DFT results

Calculations on a C atom (in C4H13N2OSi; bonded to 3 H and N; one of 4 alike) of the adsorbed product of the step O-SiH(NMe2)2* + H2O2 → O-Si(NMe2)2(OH)* + H2O (earlier: SiH(NMe2)3 binds at O-H and loses NMe2 as HNMe2) on (101)-oriented α-cristobalite SiO2 with a single-silanol surface concentration of 4.9 × 10¹⁴ cm⁻² (coverage 0.61 per nm²) with HSE06 ΔSCF on r2SCAN+rVV10 geometries (remark: its lab check passed, but had no case like this; the product may have lower forms) yield an EB(C 1s) (adsorbate-free surface E_vac = 0, calibrated to one experimental line) of 291.37 eV.